PBE gives Ba3TiO5 (I4/mcm) (remark: doubtful) a hole mass (harmonic mean over directions) of 1.318 m_e.
PBE predicts that Hg5STe4 (R3m) (remark: doubtful) has a density of states within about 0.2 eV of the Fermi level of 0.052 states/eV per atom.